{"compound": "niobium metal (Nb)", "space_group": "Im3̄m, #229", "system": "[100] tensile deformation with full transverse and shear relaxation", "method": "r²SCAN", "remark": "past the first instability in r2SCAN", "transverse strain perpendicular to the loading direction and to [010] at 5% tensile strain [%]": -1.6}
{"compound": "aqueous cleavage of the Si-Sb bond of SiH2(OH)-SbH2 (a cluster model of antimony-doped silicon) by water (helped by H3PO4)", "system": "microsolvated by 3 additional H2O, c(etchant) = 1 mol/L, direct path without an adduct", "method": "PBE0-D3(BJ)/SMD//B3LYP-D4", "remark": "this method missed its lab check", "ΔG(separated reactants → reactant complex) at 25 °C [kJ/mol]": 18.1, "Gibbs free energy of the first transition state (Si–O formation, Si–Sb cleavage and H transfer) relative to the separated reactants at 25 °C [kJ/mol]": 70.1, "relative Gibbs energy ΔG of the intermediate (bond cleaved, incoming group bound to the central atom, 25 °C, separated reactants as zero) [kJ/mol]": 50.5, "ΔG‡(TS2, H transfer) measured from the separated reactants at 25 °C [kJ/mol]": 56.2, "free energy of the product complex with respect to the isolated reactants at 25 °C [kJ/mol]": -41.4}